First-principles data

crystal  symmetry  theory  volume [Å³/atom]
SnPb2CGe2  I-4m2  WC  27
Ga₅PAs₃Sb  R3m  N12  23